HSE06-D3(BJ) on r2SCAN+rVV10 geometries predicts that a stack of α-In2Se3-type Ga2Se3 (fourfold side up), α-In2Se3-type Ga2Se3 (fourfold side down) and α-In2Se3-type Ga2Se3 (fourfold side down) (bottom to top) in AcBbA BcCaB CaAbC stacking (sites lettered from the bottom, anions in capitals) (remark: not checked against measurements) has a potential step (top vacuum minus bottom vacuum) of -1292.5 mV and a 2D sheet polarization normal to the plane (positive toward the top) of -11.444 pC/m.